Computed values

Within RPBE//rev-vdW-DF2, the reaction Ta(N(CH3)2)5* → Ta(N(CH3)2)4* + N(CH3)2* on N-terminated ε-TaN(10-11) (remark: the reactant is unbound in this method, so this means little; the top lies below the separated reactants or products) is found to have a reaction barrier measured from the adsorbed reactant of -0.08 eV.
An In atom (neighbours O at 2.04, 2.05, 2.15, 2.31 and 2.34 Å; nearest metal In at 3.32 Å; 2.58 Å from the defect) at interstitial H (charge +1; as a hydroxyl; nearest metals In at 2.6 Å, In at 2.7 Å, In at 2.8 Å, In at 2.9 Å and In at 3.0 Å) in amorphous In-Zn oxide (In:Zn = 2:1) was studied in DFT-r2SCAN (remark: not checked against measurements; a learned potential made the glass; without the cell's charged background, about 0.2 eV higher per unit of positive charge; with the core hole its sign may differ), where its initial-state In 1s core-level binding energy shift relative to the In average in the defect-free film equals 0.56 eV and its initial-state ΔBE(In 1s) vs. the same atom without the defect equals 0.44 eV.
Be migration by the interstitial mechanism in Zr [P63/mmc] was studied in PBEsol on r2SCAN geometries (remark: not checked against measurements), where its dissolution energy of Be at the rate-limiting saddle point (reference: bulk beryllium) equals 2.00 eV.
Within RPBE//rev-vdW-DF2, Rh(CH3)(PF3)2 adsorbed on Rh(100) (remark: the same calculation in rev-vdW-DF2 missed its lab check; a bond is so stretched that an adsorbate may be little more than its pieces) is found to have an energy of formation from Rh(s), CH4(g), HF(g), PH3(g) and H2(g) of -2.60 eV.
Within r2SCAN-D4//ωB97X-D3(BJ), the gas-phase protolysis AlH2Cl + H2 → AlH3 + HCl is found to have a reaction enthalpy ΔHr (298 K) of 159.1 kJ mol⁻¹.
Within rev-vdW-DF2//r2SCAN+rVV10, formerly bare ZrN(100) after exchanging 2.4 N per nm² for F at 3 F per N (0.84 nm² surface cell) is found to have an electronic work function of 5.06 eV and a work function change relative to the unmodified surface of 2.33 eV.
Within r2SCAN ΔSCF on r2SCAN+rVV10 geometries, a C atom (in C2H6AlO; bonded to 2 H, C and Al) of the adsorbed product of the step O-AlEt2* + H2O → O-AlEt(OH)* + C2H6 (earlier: AlEt3 monomer binds at O-H and loses Et as C2H6) on amorphous InGaZnO4 bearing 6.9 OH groups per square nanometer (θ = 0.86 nm⁻²) (remark: not checked against measurements; one small patch, and a learned potential made the glass; the surface is metastable, as it has a lower form; the product may have lower forms) is found to have a XPS chemical shift of C 1s with respect to C bound to 2 H, C and Al in gaseous triethylaluminium of -1.54 eV, a C 1s ΔBE (initial state) relative to C bonded to Al, C and 2 H in gaseous AlEt3 of -0.82 eV and a final-state relaxation contribution to the C 1s XPS shift relative to C bonded to 2 H, C and Al in the gas-phase AlEt3 molecule of -0.72 eV.
Within RPBE//r2SCAN+rVV10, the reaction PH3(g) + Cl* → PH2* + HCl(g) (exchange with a surface group; the molecule's H atom bonds to the surface group's Cl atom, and the rest of the molecule stays on the surface) at a surface Ga atom on otherwise unpassivated GaSb(110) surface (Sb-H at a neighbouring site, 1.58 nm² periodic surface cell) (remark: not checked against measurements; the saddle may be that of another motion) is found to have a barrier height referenced to the adsorbed state of 1.04 eV, a transition-state energy relative to the separated reactants of 0.74 eV, an activation energy of the reverse reaction starting from the adsorbed products of 0.02 eV and an overall energy barrier including desorption (largest rise from any state to a later one) of 1.05 eV.
Within DFT-r2SCAN, an O vacancy with 2 N in place of 2 O beside it near the interface of Al2O3 on Al0.25Ga0.75N(0001) (depth 0.8 Å in a-Al2O3 from interface 1 with the Ga face (0001) of Al0.25Ga0.75N) (remark: one site in one model; a nearby site is lower; a lower state of another sort isn't counted; a lower structure may be missing; not checked against measurements) is found to have a passivation ΔE referenced to molecular N2 and O2, midgap Fermi level of Al0.25Ga0.75N, negative if exothermic of 7.00 eV.
Within rev-vdW-DF2, Al(CH3)2Cl adsorbed on Al-terminated RuAl(100) precovered with 2.5 Me-amd per nm² (1.61 nm² cell, Me-amd: N,N'-dimethylacetamidinate) is found to have a closest Al(ads)–Ru(surf) contact of 2.57 Å, a shortest Al_ads–Al_surf distance of 2.60 Å, a closest C(ads)–Al(surf) contact of 2.28 Å, a closest Cl(ads)–Al(surf) contact of 2.42 Å, a d_max(Al-C) within the adsorbate of 2.12 Å and an Al–Cl bond distance in the adsorbate of 2.38 Å.
the reaction HCO* → CH* + O* on Al/Cu-terminated θ-CuAl2(101) was studied in harmonic transition-state theory on optB88-vdW//rev-vdW-DF2 (remark: the same calculation in rev-vdW-DF2 missed its lab check on barriers), where its log10 of the reverse rate coefficient in s⁻¹ per surface site at 300 °C, for unit coverages of the reacting species equals -2.0.
Ag solute in Ni3Si [Pm-3m] (chemical-potential range limited by precipitation of the pure elements or by vacancies forming spontaneously, without other compounds as competing phases) was studied in DFT-r2SCAN (remark: not checked against measurements), where its Q_int (equilibrium, Ni-rich, from the most stable site) equals 5.33 eV and its Q_int (equilibrium, Si-rich, from the most stable site) equals 5.60 eV.
Within DFT-PBEsol, the band of the Si-As stretch of AsH2 bonded to Si (mixed with the motion of the slab's own bonds; one mode per cell) at the reacting site after the step AsH3(g) → AsH2* + H* (at the two atoms of one dimer (bare Si and bare Sn)) on clean 2×1-reconstructed Si(001) surface (cell area 2.4 nm²) (remark: the product may have lower forms) is found to have an avg. bond length (stretching bonds) of 2.383 Å.
The etch step *GaBr + HBr(g) → *GaBr-Br + H (on 1 P), where Br is shared with Ga (HBr splitting its H-Br bond; once the site has reacted with 1 HBr) on bare GaP(110) (1.25 nm² cell) was studied in r2SCAN+rVV10 (remark: the product is barely a minimum), where its ZPVE correction to ΔE_rxn (product relative to separated reactants) equals 0.09 eV.
the reaction CH3CH2OH* → CH3CHOH* + H* on Ru(0001) precovered with 1.9 (MeCp) per nm² (1.59 nm² cell) was studied in harmonic transition-state theory on r2SCAN+rVV10//rev-vdW-DF2 (remark: the same calculation in rev-vdW-DF2 missed its lab check on clean surfaces' barriers; any barrier to entering the layer is left out), where its log10 γ (reaction probability per gas-phase collision with the surface, no blocking by the layer, 300 °C) equals -3.1.
the gas-phase dissociation NbF4(OtBu) → NbF4 + OtBu was studied in B2GP-PLYP-D3(BJ)//ωB97X-D3(BJ) (remark: not checked against measurements), where its 0 K bond dissociation energy equals 4.30 eV.
In/F co-doped SrHfO3 perovskite (1 In replacing Hf and 1 F replacing O per 8 f.u.) (lowest-energy config. found, stress σ = 0, s.g. P1) was studied in DD-PBE0 on r2SCAN+rVV10 geometries (remark: not checked against measurements), where its computed band gap equals 6.2 eV.
The band of the O-H stretch of hydrogen-bonded OH bonded to three Al (the lower in wavenumber of 2 such; one mode per cell) at the reacting site after the step O-H* + HfCl4 → O-HfCl3* + HCl on hydroxylated (1-102) face of α-Al2O3 with 4.1 singly coordinated and 4.1 multiply coordinated OH groups per nm² (cell area 1.2 nm²) was studied in r2SCAN+rVV10 (remark: not checked against measurements; the product may have lower forms), where its absolute IR intensity A per cell (E-field perpendicular to the surface) equals 120 km/mol.
Within r2SCAN+rVV10//rev-vdW-DF2, Br loss from TaBr5* to give TaBr4* and Br* on the Si-terminated (10-12) facet of TaSi2 already carrying 6.5 I adatoms per nm² (surface cell area 1.53 nm²) (remark: the same calculation in rev-vdW-DF2 missed its lab check on clean surfaces' barriers; the surface itself rearranges; an adsorbed state may be short-lived; the layer rearranges into a higher form than its reference, and a lower one may exist; the search may have missed a lower arrangement of the layer; only an estimate, as no saddle converged) is found to have a reaction barrier measured from the adsorbed reactant of 1.54 eV.
Within rev-vdW-DF2//r2SCAN+rVV10, Zr(NEtMe)4 adsorbed on a free monolayer of WS2 (coverage 0.72 per nm², intact) (remark: not checked against measurements) is found to have a binding energy to the surface (negative if bound) of -0.83 eV.
The recoil ejection of Cl from the surface of initially clean Al(111) surface with Cl at a coverage of 7.3 × 10¹⁴ cm⁻² (6.661 eV Cl recoil perpendicular to and away from the surface, outermost site, 1 Cl–Al surface bond, cell area 0.83 nm², 0 K, one run) was studied in r2SCAN molecular dynamics, where its local magnetic moment in the atomic spheres of the Cl at 9.02 fs equals 0.00 Bohr magnetons, its local magnetic moment in the atomic spheres of the Cl at 19.54 fs equals 0.00 Bohr magnetons, its local magnetic moment in the atomic spheres of the Cl at 32.09 fs equals 0.00 Bohr magnetons, its local magnetic moment in the atomic spheres of the Cl at 44.57 fs equals 0.32 Bohr magnetons, its local magnetic moment in the atomic spheres of the Cl at 62.09 fs equals 0.41 Bohr magnetons and its local magnetic moment in the atomic spheres of the Cl at 78.56 fs equals 0.43 Bohr magnetons.
the transition state of the gas-phase protolysis Pt(MeCp)(CH3)2Cl + HCl → Pt(MeCp)(CH3)Cl2 + CH4 (singlet path, step 1 of 2) was studied in ωB97X-D3(BJ), where its H-C bond distance (bond that forms during the reaction) equals 1.29 Å and its MBO of the H–C bond that forms in the reaction equals 0.48.
Within DFT-r2SCAN, an O atom (bonded to 3 Ga; 2.81 Å from the defect) at an O vacancy holding two H (charge +2; as one H on metal and a hydroxyl; the missing O was bonded to 1 In and 2 Ga; nearest metals Ga at 1.9 Å, In at 1.9 Å, Ga at 3.1 Å, Ga at 3.2 Å and Ga at 3.6 Å) in amorphous In-Ga-Zn oxide (In:Ga:Zn = 2:3:1) (remark: such values missed their lab check; a learned potential made the glass; includes a lasting rearrangement of the glass) is found to have a NQCC C_Q for ¹⁷O of -2.07 MHz and a η (EFG) of 0.81.
Within PW6B95-D3(BJ)//ωB97X-D3(BJ), gaseous Ru(OH)F5 (remark: the singlet is spin-contaminated, so the true gap may be twice this; spin-contaminated) is found to have a ΔE(triplet → singlet) of 23.2 kJ mol⁻¹.
a ligand-exchange intermediate for Ni(C2H5)Cl(g) + Zn(C2H5)2(g) → Ni(C2H5)2(g) + Zn(C2H5)Cl(g) (singlet spin state, old bonds retained alongside the new) was studied in ωB97X-D3(BJ), where its Zn-Cl bond distance (bond that forms during the reaction) equals 2.34 Å and its MBO of the Zn–Cl bond that forms in the reaction equals 0.57.
Within DFT-HSE06, Ca on Ga's site next to a vacancy of O in beta-Ga2O3 [C2/m] (charge 0, spin 1/2, on the O site with 3 Ga at a mean 1.91 Å and the Ga site with 6 O at a mean 2.00 Å, about C1 symmetry) (remark: this charge is never the stable one) is found to have a combined contribution of all calcium atoms to the net spin magnetisation of 0.10 electrons, a combined contribution of all gallium atoms to the net spin magnetisation of 0.57 electrons and a combined contribution of all oxygen atoms to the net spin magnetisation of 0.33 electrons.
A Ga atom (bonded to 5 O at 1.86 to 2.17 Å) in amorphous In-Ga-O with In:Ga = 1:1 (sample 8, generated by quenching, no defect introduced) was studied in DFT-r2SCAN (remark: such values missed their lab check; a learned potential made the glass), where its ⁷¹Ga C_Q equals -15.0 MHz and its η (EFG) equals 0.53.
Within binary-encounter-Bethe (BEB) theory on G0W0 levels//ωB97X-D3(BJ), gaseous Cu(O2CH) (name: (formato)copper) (remark: not checked against measurements) is found to have a maximum of the total ionization cross section σ_ion(E) for electron collisions of 9.23 Å² and an electron energy at the ionization cross section maximum of 110 eV.
the reaction MoO2(acac)2(g) + 7 CH3OH(g) → Mo(s) + 13/2 CO2(g) + 21/2 CH4(g) (acac: acetylacetonate) was studied in optB88-vdW//rev-vdW-DF2 (remark: this method missed its lab check, putting depositions too far uphill), where its reaction energy from total electronic energies equals -5.52 eV, its thermodynamic driving force as ΔG of reaction at 200 °C, each gas at 1 bar equals -11.54 eV, its thermodynamic driving force as ΔG of reaction at 300 °C, each gas at 1 bar equals -12.63 eV and its thermodynamic driving force as ΔG of reaction at 400 °C, each gas at 1 bar equals -13.70 eV.
Within r2SCAN+rVV10, Nb-for-Hf substitution at the (100)-plane 180° ferroelectric domain wall in o-phase (Pca2_1) HfO2 (tetragonal order reversed, polar layers in registry, q = +1 e, defect site (0, 0, 0) referred to the non-polar parent cell, 1 defect / 51 Å² of wall) (remark: not checked against measurements; uncorrected for its images' field, which can attract the wall) is found to have a defect binding energy at the domain wall, where positive values favour binding of 0.093 eV and an absolute domain-to-domain energy difference of the defect of 0.001 eV.
Ga on Zr's site next to Hf on Zr's site in monoclinic ZrO2 [P21/c] (charge 0, spin 1/2, about C1 symmetry, nucleus: O with 3 Zr at 2.05 to 2.21 Å, 2.72 Å from the atom with the most spin) was studied in DD-PBE0 on HSE06 geometries (remark: a lower, rearranged state exists; the sign means little, as η is near 1), where its ¹⁷O nuclear quadrupole coupling e²Qq/h equals -1.26 MHz.
An O atom (bonded to 1 In, 1 Ga and 2 Zn; to 1 Ga and 2 Zn without the defect; 3.06 Å from the defect) at an O vacancy holding one H (charge +1; as H on metal; the missing O was bonded to 1 In, 1 Ga and 2 Zn; nearest metals Ga at 1.9 Å, Zn at 2.3 Å, In at 2.5 Å, Zn at 2.6 Å and Ga at 3.2 Å) in a-In–Ga–Zn–O with cation ratio In:Ga:Zn = 3:2:1 was studied in LAK on r2SCAN geometries (remark: such values missed their lab check; a learned potential made the glass; includes a lasting rearrangement of the glass), where its NQCC C_Q for ¹⁷O equals 3.57 MHz.